Relaxed structures from a DFT study of O2 adsorbed on Ru(0001) precovered with 1.3 hfac per nm²

They can include metastable forms and reference structures, such as a clean host or a free molecule. Learned potentials proposed many of the starting structures, and made any amorphous part.

A slab (C10F12H2O6Ru100), relaxed in rev-vdW-DF2 with the first 50 atoms held:
130
Lattice="13.5531 0 0 -6.7765 11.7373 0 0 0 25" pbc="T T F"
Ru 0 1.565 6
Ru 2.711 1.565 6
Ru 5.421 1.565 6
Ru 8.132 1.565 6
Ru 10.842 1.565 6
Ru -1.355 3.912 6
Ru 1.355 3.912 6
Ru 4.066 3.912 6
Ru 6.777 3.912 6
Ru 9.487 3.912 6
Ru -2.711 6.26 6
Ru 0 6.26 6
Ru 2.711 6.26 6
Ru 5.421 6.26 6
Ru 8.132 6.26 6
Ru -4.066 8.607 6
Ru -1.355 8.607 6
Ru 1.355 8.607 6
Ru 4.066 8.607 6
Ru 6.776 8.607 6
Ru -5.421 10.955 6
Ru -2.711 10.955 6
Ru 0 10.955 6
Ru 2.711 10.955 6
Ru 5.421 10.955 6
Ru 1.355 0.782 8.138
Ru 4.066 0.782 8.138
Ru 6.777 0.782 8.138
Ru 9.487 0.782 8.138
Ru 12.198 0.782 8.138
Ru 0 3.13 8.138
Ru 2.711 3.13 8.138
Ru 5.421 3.13 8.138
Ru 8.132 3.13 8.138
Ru 10.843 3.13 8.138
Ru -1.355 5.477 8.138
Ru 1.355 5.477 8.138
Ru 4.066 5.477 8.138
Ru 6.777 5.477 8.138
Ru 9.487 5.477 8.138
Ru -2.711 7.825 8.138
Ru 0 7.825 8.138
Ru 2.711 7.825 8.138
Ru 5.421 7.825 8.138
Ru 8.132 7.825 8.138
Ru -4.066 10.172 8.138
Ru -1.355 10.172 8.138
Ru 1.355 10.172 8.138
Ru 4.066 10.172 8.138
Ru 6.777 10.172 8.138
Ru 6.796 8.605 10.241
Ru -0.005 1.565 10.257
Ru 2.709 1.554 10.271
Ru 5.427 1.565 10.29
Ru 8.144 1.567 10.28
Ru 10.846 1.561 10.272
Ru -1.365 3.919 10.275
Ru 1.369 3.915 10.283
Ru 4.059 3.91 10.279
Ru 6.79 3.924 10.279
Ru 9.488 3.921 10.276
Ru -2.704 6.265 10.272
Ru 0.009 6.281 10.283
Ru 2.707 6.265 10.261
Ru 5.419 6.25 10.254
Ru 8.145 6.27 10.254
Ru -4.053 8.613 10.28
Ru -1.337 8.599 10.274
Ru 1.346 8.594 10.288
Ru 4.076 8.608 10.275
Ru 0.011 10.949 10.278
Ru -5.429 10.963 10.251
Ru -2.71 10.966 10.268
Ru 2.713 10.959 10.281
Ru 5.413 10.956 10.269
Ru 6.834 0.805 12.319
Ru 9.497 0.781 12.341
Ru 12.2 0.789 12.327
Ru 8.173 3.122 12.338
Ru 10.801 3.114 12.333
Ru 5.442 3.195 12.336
Ru 9.52 5.477 12.328
Ru -2.712 7.795 12.327
Ru 2.768 7.783 12.344
Ru 5.439 7.844 12.349
Ru 8.168 7.839 12.316
Ru -1.348 10.216 12.335
Ru 1.382 10.196 12.327
Ru 4.065 10.198 12.336
Ru 6.754 10.16 12.31
Ru 1.278 0.779 12.396
Ru 2.736 3.056 12.356
Ru -0.044 3.158 12.373
Ru -1.365 5.422 12.4
Ru 1.326 5.383 12.396
Ru 3.987 5.431 12.445
Ru 6.817 5.494 12.374
Ru -4.111 10.146 12.376
Ru 4.154 0.786 12.477
Ru 0.008 7.884 12.562
O -0.022 4.689 13.718
O 3.239 1.857 14.078
O 5.016 4.361 14.114
O 3.613 6.845 14.109
O -2.157 11.15 14.098
O 0.155 7.714 14.263
C -3.394 10.557 14.33
C 2.103 1.101 14.351
C 6.128 5.132 14.38
C 4.851 7.413 14.356
C -4.589 11.381 14.418
C 6.036 6.575 14.469
F -2.513 8.395 14.928
H -5.425 10.918 14.947
F 7.458 3.224 15.001
H 6.886 7.055 14.96
F 3.878 9.519 14.993
C -3.316 9.421 15.348
C 7.067 4.478 15.39
C 4.772 8.553 15.368
C 1.313 1.696 15.522
F 1.235 3.032 15.462
F 5.973 9.166 15.536
F 0.054 1.189 15.585
F 8.194 5.204 15.582
F -4.538 8.881 15.594
F -2.811 9.849 16.519
F 6.46 4.334 16.586
F 4.371 8.106 16.574
F 1.927 1.378 16.694

A slab (C10F12H2O6Ru100), relaxed in rev-vdW-DF2 with the first 50 atoms held:
130
Lattice="13.5531 0 0 -6.7765 11.7373 0 0 0 25" pbc="T T F"
Ru 0 1.565 6
Ru 2.711 1.565 6
Ru 5.421 1.565 6
Ru 8.132 1.565 6
Ru 10.842 1.565 6
Ru -1.355 3.912 6
Ru 1.355 3.912 6
Ru 4.066 3.912 6
Ru 6.777 3.912 6
Ru 9.487 3.912 6
Ru -2.711 6.26 6
Ru 0 6.26 6
Ru 2.711 6.26 6
Ru 5.421 6.26 6
Ru 8.132 6.26 6
Ru -4.066 8.607 6
Ru -1.355 8.607 6
Ru 1.355 8.607 6
Ru 4.066 8.607 6
Ru 6.776 8.607 6
Ru -5.421 10.955 6
Ru -2.711 10.955 6
Ru 0 10.955 6
Ru 2.711 10.955 6
Ru 5.421 10.955 6
Ru 1.355 0.782 8.138
Ru 4.066 0.782 8.138
Ru 6.777 0.782 8.138
Ru 9.487 0.782 8.138
Ru 12.198 0.782 8.138
Ru 0 3.13 8.138
Ru 2.711 3.13 8.138
Ru 5.421 3.13 8.138
Ru 8.132 3.13 8.138
Ru 10.843 3.13 8.138
Ru -1.355 5.477 8.138
Ru 1.355 5.477 8.138
Ru 4.066 5.477 8.138
Ru 6.777 5.477 8.138
Ru 9.487 5.477 8.138
Ru -2.711 7.825 8.138
Ru 0 7.825 8.138
Ru 2.711 7.825 8.138
Ru 5.421 7.825 8.138
Ru 8.132 7.825 8.138
Ru -4.066 10.172 8.138
Ru -1.355 10.172 8.138
Ru 1.355 10.172 8.138
Ru 4.066 10.172 8.138
Ru 6.777 10.172 8.138
Ru 2.711 1.57 10.249
Ru 5.419 1.558 10.247
Ru 0.001 1.548 10.28
Ru 10.834 1.54 10.272
Ru 8.124 1.577 10.272
Ru -1.35 3.911 10.275
Ru 1.373 3.913 10.278
Ru 4.067 3.917 10.273
Ru 6.779 3.906 10.267
Ru 9.484 3.92 10.287
Ru -2.69 6.264 10.262
Ru 0 6.26 10.265
Ru 2.714 6.254 10.289
Ru 5.424 6.255 10.271
Ru 8.124 6.256 10.281
Ru -4.074 8.608 10.268
Ru -1.346 8.618 10.25
Ru 1.362 8.604 10.286
Ru 4.082 8.614 10.292
Ru 6.773 8.607 10.279
Ru 5.424 10.949 10.267
Ru -5.421 10.952 10.27
Ru -2.713 10.956 10.266
Ru 0.013 10.952 10.268
Ru 2.718 10.964 10.275
Ru 4.01 0.771 12.31
Ru 9.49 0.799 12.35
Ru 0.016 3.113 12.313
Ru 2.711 3.107 12.328
Ru 10.915 3.065 12.299
Ru 4.041 5.477 12.333
Ru 6.809 5.469 12.346
Ru 9.568 5.514 12.332
Ru 2.709 7.82 12.337
Ru 8.15 7.836 12.332
Ru 1.392 10.149 12.327
Ru -4.032 10.156 12.329
Ru -1.367 10.214 12.322
Ru 1.338 0.737 12.396
Ru 6.739 0.74 12.388
Ru 12.233 0.831 12.428
Ru 5.361 3.11 12.39
Ru 1.345 5.447 12.357
Ru -2.715 7.893 12.369
Ru 0.016 7.889 12.409
Ru 5.455 7.859 12.385
Ru 4.04 10.132 12.422
Ru 8.207 3.171 12.453
Ru -1.347 5.388 12.465
Ru 6.782 10.156 12.536
O 0.012 0.077 13.74
O 5.337 9.328 13.747
O 8.677 1.856 14.072
O 7.265 4.285 14.073
O 0.064 5.629 14.064
O -2.747 5.684 14.084
C 7.446 1.261 14.334
C 6.13 3.524 14.328
C -2.629 7.053 14.325
C 6.238 2.075 14.432
C -0.009 6.989 14.352
C -1.301 7.651 14.452
H 5.417 1.593 14.966
F 4.784 5.418 14.967
F 2.314 7.252 14.969
F 8.621 7.257 14.991
H -1.282 8.602 14.986
F 1.795 11.06 15.16
C 7.577 0.204 15.426
C 5.224 4.182 15.368
C 1.019 7.362 15.42
C -3.642 7.522 15.369
F 4.125 3.438 15.627
F -3.557 8.854 15.594
F -0.352 11.238 15.589
F 0.864 8.624 15.858
F 5.88 4.371 16.53
F 0.921 6.534 16.481
F -3.452 6.892 16.547
F 7.867 0.777 16.617

A slab (C10F12H2O6Ru100), relaxed in rev-vdW-DF2 with the first 50 atoms held:
130
Lattice="13.5531 0 0 -6.7765 11.7373 0 0 0 25" pbc="T T F"
Ru 0 1.565 6
Ru 2.711 1.565 6
Ru 5.421 1.565 6
Ru 8.132 1.565 6
Ru 10.842 1.565 6
Ru -1.355 3.912 6
Ru 1.355 3.912 6
Ru 4.066 3.912 6
Ru 6.777 3.912 6
Ru 9.487 3.912 6
Ru -2.711 6.26 6
Ru 0 6.26 6
Ru 2.711 6.26 6
Ru 5.421 6.26 6
Ru 8.132 6.26 6
Ru -4.066 8.607 6
Ru -1.355 8.607 6
Ru 1.355 8.607 6
Ru 4.066 8.607 6
Ru 6.776 8.607 6
Ru -5.421 10.955 6
Ru -2.711 10.955 6
Ru 0 10.955 6
Ru 2.711 10.955 6
Ru 5.421 10.955 6
Ru 1.355 0.782 8.138
Ru 4.066 0.782 8.138
Ru 6.777 0.782 8.138
Ru 9.487 0.782 8.138
Ru 12.198 0.782 8.138
Ru 0 3.13 8.138
Ru 2.711 3.13 8.138
Ru 5.421 3.13 8.138
Ru 8.132 3.13 8.138
Ru 10.843 3.13 8.138
Ru -1.355 5.477 8.138
Ru 1.355 5.477 8.138
Ru 4.066 5.477 8.138
Ru 6.777 5.477 8.138
Ru 9.487 5.477 8.138
Ru -2.711 7.825 8.138
Ru 0 7.825 8.138
Ru 2.711 7.825 8.138
Ru 5.421 7.825 8.138
Ru 8.132 7.825 8.138
Ru -4.066 10.172 8.138
Ru -1.355 10.172 8.138
Ru 1.355 10.172 8.138
Ru 4.066 10.172 8.138
Ru 6.777 10.172 8.138
Ru 10.829 1.549 10.24
Ru 8.135 1.547 10.254
Ru 0.004 1.571 10.269
Ru 2.705 1.564 10.272
Ru 5.428 1.559 10.275
Ru -1.357 3.903 10.276
Ru 1.36 3.907 10.281
Ru 4.066 3.903 10.279
Ru 6.784 3.894 10.28
Ru 9.484 3.919 10.255
Ru -2.705 6.26 10.262
Ru -0.003 6.275 10.289
Ru 2.701 6.253 10.278
Ru 5.42 6.255 10.289
Ru 8.134 6.267 10.278
Ru -4.07 8.595 10.283
Ru -1.342 8.589 10.286
Ru 1.338 8.595 10.27
Ru 4.077 8.603 10.269
Ru 6.765 8.614 10.269
Ru 0 10.946 10.269
Ru 2.707 10.94 10.281
Ru -5.42 10.959 10.258
Ru -2.701 10.961 10.274
Ru 5.431 10.956 10.252
Ru 9.479 0.746 12.316
Ru 1.36 0.777 12.327
Ru 4.067 0.828 12.332
Ru 6.762 0.751 12.327
Ru 12.197 0.808 12.309
Ru 0.028 3.113 12.335
Ru 2.715 3.123 12.34
Ru 5.402 3.098 12.339
Ru -1.412 5.447 12.344
Ru 1.364 5.435 12.327
Ru 4.058 5.42 12.319
Ru 6.83 5.427 12.336
Ru 2.748 7.8 12.334
Ru 1.329 10.185 12.326
Ru 8.132 3.086 12.374
Ru 10.859 3.104 12.351
Ru 9.489 5.569 12.449
Ru 8.053 7.843 12.354
Ru -2.782 7.894 12.399
Ru -4.014 10.189 12.371
Ru -1.397 10.212 12.4
Ru 4.063 10.22 12.376
Ru 6.809 10.241 12.395
Ru 5.388 7.743 12.479
Ru 0.054 7.789 12.562
O -2.689 9.409 13.718
O -2.653 5.185 14.107
O 8.047 5.209 14.115
O 3.96 8.025 14.098
O 6.77 8.006 14.082
O -0.173 7.717 14.261
C 4.062 9.393 14.33
C 10.774 3.829 14.357
C 8.16 3.86 14.38
C 6.679 9.369 14.351
C 5.372 10.02 14.417
C 9.457 3.22 14.469
F 1.75 9.701 14.935
H 5.386 10.975 14.946
H 9.449 2.244 14.96
F -0.471 3.626 15.004
F 5.841 3.655 14.993
C -1.754 3.331 15.373
C 7.122 3.371 15.387
C 3.04 9.891 15.351
F 11.733 1.984 15.541
F -4.764 9.171 15.457
C 7.589 9.762 15.519
F 7.192 2.033 15.581
F -5.783 11.108 15.58
F 3.179 11.22 15.595
F 3.166 9.242 16.522
F -1.948 3.901 16.579
F 7.294 3.972 16.582
F 7.012 9.387 16.693

A slab (C10F12H2O6Ru100), relaxed in rev-vdW-DF2 with the first 50 atoms held:
130
Lattice="13.5531 0 0 -6.7765 11.7373 0 0 0 25" pbc="T T F"
Ru 0 1.565 6
Ru 2.711 1.565 6
Ru 5.421 1.565 6
Ru 8.132 1.565 6
Ru 10.842 1.565 6
Ru -1.355 3.912 6
Ru 1.355 3.912 6
Ru 4.066 3.912 6
Ru 6.777 3.912 6
Ru 9.487 3.912 6
Ru -2.711 6.26 6
Ru 0 6.26 6
Ru 2.711 6.26 6
Ru 5.421 6.26 6
Ru 8.132 6.26 6
Ru -4.066 8.607 6
Ru -1.355 8.607 6
Ru 1.355 8.607 6
Ru 4.066 8.607 6
Ru 6.776 8.607 6
Ru -5.421 10.955 6
Ru -2.711 10.955 6
Ru 0 10.955 6
Ru 2.711 10.955 6
Ru 5.421 10.955 6
Ru 1.355 0.782 8.138
Ru 4.066 0.782 8.138
Ru 6.777 0.782 8.138
Ru 9.487 0.782 8.138
Ru 12.198 0.782 8.138
Ru 0 3.13 8.138
Ru 2.711 3.13 8.138
Ru 5.421 3.13 8.138
Ru 8.132 3.13 8.138
Ru 10.843 3.13 8.138
Ru -1.355 5.477 8.138
Ru 1.355 5.477 8.138
Ru 4.066 5.477 8.138
Ru 6.777 5.477 8.138
Ru 9.487 5.477 8.138
Ru -2.711 7.825 8.138
Ru 0 7.825 8.138
Ru 2.711 7.825 8.138
Ru 5.421 7.825 8.138
Ru 8.132 7.825 8.138
Ru -4.066 10.172 8.138
Ru -1.355 10.172 8.138
Ru 1.355 10.172 8.138
Ru 4.066 10.172 8.138
Ru 6.777 10.172 8.138
Ru 5.427 10.944 10.245
Ru -5.431 10.971 10.236
Ru -0.013 1.57 10.281
Ru 2.687 1.569 10.25
Ru 5.401 1.569 10.277
Ru 8.129 1.567 10.292
Ru 10.834 1.559 10.269
Ru -1.372 3.922 10.291
Ru 1.364 3.927 10.298
Ru 4.06 3.912 10.275
Ru 6.768 3.919 10.285
Ru 9.486 3.918 10.29
Ru 2.709 6.248 10.282
Ru -2.715 6.261 10.281
Ru -0.003 6.267 10.252
Ru 5.422 6.258 10.275
Ru 8.127 6.254 10.282
Ru -4.073 8.614 10.276
Ru -1.356 8.602 10.274
Ru 1.345 8.607 10.28
Ru 4.069 8.599 10.275
Ru 6.775 8.601 10.268
Ru -2.703 10.953 10.257
Ru 0.002 10.951 10.274
Ru 2.716 10.963 10.263
Ru 1.329 0.793 12.315
Ru 6.705 0.768 12.336
Ru 0.018 3.109 12.325
Ru 2.707 3.133 12.335
Ru 5.408 3.16 12.341
Ru 8.088 3.162 12.325
Ru 4.052 5.471 12.336
Ru 6.773 5.481 12.341
Ru 9.505 5.484 12.333
Ru 2.743 7.816 12.328
Ru 5.435 7.81 12.338
Ru 8.116 7.8 12.336
Ru 6.801 10.148 12.308
Ru 1.404 10.203 12.338
Ru 4.025 0.806 12.379
Ru 12.245 0.753 12.379
Ru 10.797 3.122 12.373
Ru -1.348 5.448 12.38
Ru 1.355 5.44 12.395
Ru 0.026 7.819 12.378
Ru -2.728 7.875 12.353
Ru -1.298 10.144 12.446
Ru 4.122 10.128 12.375
Ru -4.103 10.179 12.352
Ru 9.423 0.807 12.466
O 0.008 5.657 13.981
O 10.372 1.907 14.086
O -2.319 9.099 14.1
O 2.187 11.191 14.089
O -0.864 11.551 14.111
O 0.049 7.135 14.198
C 11.506 1.137 14.335
C 3.423 10.603 14.335
C 4.688 0.393 14.379
C -3.431 9.886 14.354
C 4.62 11.426 14.443
C -3.294 11.332 14.466
H 2.643 0.092 14.958
F 5.673 2.503 14.997
F -0.718 3.03 15
F 8.805 7.99 15.032
F 2.478 8.483 14.965
H 5.453 10.947 14.962
C 4.788 1.532 15.389
C 12.421 1.784 15.374
C -4.367 9.255 15.38
C 3.324 9.48 15.366
F -5.502 9.982 15.546
F -0.016 1.043 15.594
F 3.595 2.14 15.591
F 4.528 8.907 15.607
F 2.845 9.942 16.539
F 5.226 1.079 16.582
F 11.787 1.927 16.556
F -3.769 9.157 16.587
